Boltzmann equation in PET-MAD, on a structure that the potential relaxed and DFT didn't, with Cu's mass set to 27 run on CuAl2PN4 (I-42m), temperature: 300, mass of: Cu, mass: 27.0 finished: coherence fraction κ_C/κ_L at 300 K (MLIP, BTE, one element's mass changed) = 0.52 %, MLP-BTE ratio of four-phonon to total scattering for heat-conducting modes at T = 300 K, with the mass of one atomic species altered = 7.6 %, κ-weighted median phonon MFP at 300 K with mass substitution on one element (Boltzmann transport, ML force field) = 191.6 nm, lattice thermal conductivity along the a axis at 300 K from the Boltzmann transport equation using a machine learning interatomic potential, with the mass of one element altered = 42.75 W/m-K, κ_L along b at 300 K (BTE, MLIP, one element's mass modified) = 42.75 W/m-K, lattice thermal conductivity along the c axis at 300 K (BTE, machine-learning potential) with the atomic mass of one element changed = 60.21 W/m-K